We ran r2SCAN meta-GGA on Rh (metallic rhodium) (space group Fm3̄m, No. 225) ([111] tensile deformation with full transverse and shear relaxation) (remark: run without spin, though a magnetic state lies lower at the highest stress; past the first instability in r2SCAN) and found that its bond length d of the most stretched Rh–Rh pair at a tensile strain of 25% is 3.126 angstrom.